Simulation summary

crystal, theory, remark, result
"TaS2 (1T polytype, 2 layers)", r2SCAN+rVV10, this method failed a lab check: work of separation, work of separation 0.352 J/m²
"R-3m KYS2(0001) on P4mm BaTiO3(100), fit 3", r2SCAN+rVV10, -, work of separation 0.561 J/m²; shortest distance across 2.72 Å; interface dipole -2.34 eV
trigonal SrZn2P2 (0001) on an orthorhombic molybdenum trioxide (100) substrate, r2SCAN+rVV10, -, work of separation 0.629 J/m²; shortest distance across 2.13 Å; interface dipole -1.77 eV
hexagonal LiPd (10-10) on a tetragonal strontium molybdate (001) substrate, r2SCAN+rVV10, this method failed a lab check: work of separation, work of separation 0.858 J/m²